{"formula": "Au3W", "sg": "No. 225", "xc": "EAM (force field)", "remark": "doubtful: the cell and its end members may not have kept one structure", "enthalpy of mixing ΔH_mix with respect to pure Im-3m tungsten and Im-3m gold [meV per atom]": 416.1}